First-principles data

TiFe2Ba3O8 in Ama2 / r²SCAN+U / formation energy: -2.71 eV/atom
Ir3La3Si in C2/m / DFT (r2SCAN) / formation energy: -0.86 eV/atom
AuCo2Te4 in Fd-3m / DFT (r2SCAN) / formation energy: -0.15 eV/atom
UY3Rb4Se8 in R-3m / r²SCAN+rVV10 / formation energy: -1.93 eV/atom
CdSb2H4F16 in P-1 / r²SCAN+rVV10 / formation energy: -2.23 eV/atom
AgCu4Sc5 in P4/mmm / DFT (r2SCAN) / formation energy: -0.27 eV/atom
AgS in Cmcm / DFT (r2SCAN) / formation energy: -0.07 eV/atom
ordered Hf0.8Zr0.2Ru in P4/mmm / DFT (r2SCAN) / formation energy: -0.83 eV/atom